formula  symmetry  method  result  observed
hcp yttrium trihydride  P63cm  r2SCAN meta-GGA  CBM effective mass 0.48 m₀  -
monoclinic Y6Ge2AsS3  C2/m  r2SCAN meta-GGA  color coordinate L* 64; CIE a* 2; color parameter b* 1; chroma in the CIE L*a*b* colour space 2  -
monoclinic NiMnSe4  P2/m  HSE06 hybrid DFT  calculated energy gap 0.00 eV  -
Ba2Sr3Ca9  Immm  r2SCAN meta-GGA  avg. Bader vol. (Ba) 45.2 Å^3; avg. Bader vol. (Sr) 39.5 Å^3; avg. Bader vol. (Ca) 55.7 Å^3  -
UCoAl  P-62m  r2SCAN meta-GGA  interband part of Im ε(ω) at a photon energy of 0.5 eV 58; interband part of Im ε(ω) at a photon energy of 0.75 eV 42; interband part of Im ε(ω) at a photon energy of 1 eV 34; interband part of Im ε(ω) at a photon energy of 1.25 eV 41; interband part of Im ε(ω) at a photon energy of 1.5 eV 35; interband part of Im ε(ω) at a photon energy of 2 eV 29  -
orthorhombic Cu2GeS3 (copper germanium sulfide)  Cmc21  r2SCAN meta-GGA  modulus of rigidity (G) 37.1 GPa; modulus of elasticity in tension 96.6 GPa; Poisson's ratio (μ) 0.30; density ρ 4.48 g/cm3; inverse volume compressibility 81.5 GPa; universal elastic anisotropy index 0.29  Cu2GeS3 (α, tetragonal): density 4.46 g/cm³ (experimental)
trigonal ordered ZrTe1.5Se0.5  P-3m1  HSE06 hybrid DFT  calculated energy gap 0.00 eV  -
Rb2HgHfI6  R-3  r2SCAN+rVV10  distance to the convex hull 84 meV atom⁻¹; E_coh 2.95 eV/atom; density ρ 5.05 g/cm3; ΔE_f with SOC -1.146 eV/atom  -
tetragonal Sr2PtGa4Ge3  P-4m2  r2SCAN meta-GGA  Re(ε) at 633 nm -1.8; Im(ε) at 633 nm 25  -
monoclinic K2Tl(CO3)2  C2/m  r2SCAN meta-GGA  K 3p orbital occupancy per atom 6.0; mean energy of the filled potassium 3p states measured from the Fermi level -12.42 eV; Tl 6s orbital occupancy per atom 1.4; mean energy of the filled thallium 6s states measured from the Fermi level -3.89 eV; Tl 6p orbital occupancy per atom 0.6; mean energy of the filled thallium 6p states measured from the Fermi level -5.24 eV  -
monoclinic CeAc2UN4  P2/m  HSE06 hybrid DFT  calculated energy gap 0.00 eV  -
Sc3MnRu4  P4/mmm  r2SCAN meta-GGA  Sc 3d orbital occupancy per atom 1.8; mean energy of the filled scandium 3d states measured from the Fermi level -1.95 eV; Mn 3d orbital occupancy per atom 5.5; mean energy of the filled manganese 3d states measured from the Fermi level -2.89 eV; Ru 4d orbital occupancy per atom 7.5; mean energy of the filled ruthenium 4d states measured from the Fermi level -1.98 eV  -
BOF  Cm  r2SCAN+rVV10  electron effective mass along [010] 0.56 m₀; effective electron mass in the c direction 5.8 m₀; effective electron mass along a* 41 m₀  -
rhombohedral TlPt2S3  R-3m  r2SCAN+rVV10  basal-plane hole effective mass 1.3 m₀; c-axis hole effective mass 0.42 m₀  -
monoclinic YSc5P6  C2/m  r2SCAN meta-GGA  volume-normalised absorption cross-section of a small spherical particle in water over 400–700 nm 13 μm²/μm³; volume-normalised absorption cross-section of a small spherical particle in water over 700–1350 nm 4.0 μm²/μm³  -
tetragonal BaNi2As4  I4/mmm  r2SCAN meta-GGA  avg. Bader vol. (Ba) 26.9 Å^3; avg. Bader vol. (Ni) 14.9 Å^3; avg. Bader vol. (As) 22.7 Å^3  -
orthorhombic Sc2FeRh5  Pbam  r2SCAN meta-GGA  V_zz(Sc) 0.17 ×10²¹ V/m²; EFG asymmetry parameter η at the Sc site 0.95; absolute value of eQV_zz/h at the scandium nucleus 0.893 MHz; highest-frequency Sc NQR line 0.173 MHz; V_zz(Fe) 2.29 ×10²¹ V/m²; EFG asymmetry parameter η at the Fe site 0.48  -
monoclinic MgPt2Sn2  C2/m  r2SCAN meta-GGA  reflectivity (450 nm) 52 %; reflectivity (550 nm) 54 %; reflectivity (633 nm) 53 %; reflectivity (650 nm) 53 %  -
AsTe5  Cmmm  r2SCAN+rVV10  volume-normalised absorption cross-section of a small spherical particle in water over 400–700 nm 7.3 μm²/μm³; volume-normalised absorption cross-section of a small spherical particle in water over 700–1350 nm 1.3 μm²/μm³  -
monoclinic Tl3Tm2BiTe6  C2/m  r2SCAN+rVV10  E_f -0.92 eV/atom  -
tetragonal Cs3MnF7  P4/mbm  r2SCAN+U  basal-plane hole effective mass 2.1 m₀; c-axis hole effective mass 42 m₀  -
triclinic Na2MnP2O7 (sodium manganese pyrophosphate)  P-1  r2SCAN+U  average spin moment per Mn atom including induced moments 5 μB  -
orthorhombic Cu5ZnSi  Cmcm  r2SCAN meta-GGA  interband part of Im ε(ω) at a photon energy of 0.5 eV 43; interband part of Im ε(ω) at a photon energy of 0.75 eV 30; interband part of Im ε(ω) at a photon energy of 1 eV 46; interband part of Im ε(ω) at a photon energy of 1.25 eV 37; interband part of Im ε(ω) at a photon energy of 1.5 eV 26; interband part of Im ε(ω) at a photon energy of 2 eV 22  -
Ca2PdPt4Sb3  P-4m2  r2SCAN meta-GGA  Drude plasma energy ħΩ_p 4.08 eV; Fermi velocity v_F (rms) 5.37 ×10⁵ m/s; ρλ 16.5 ×10⁻¹⁶ Ω m²; minimum plasma energy ħω_p 2.61 eV; ω_p,max 4.64 eV; resistivity scaling figure of merit ρλ for the best axis 12.9 ×10⁻¹⁶ Ω m²  -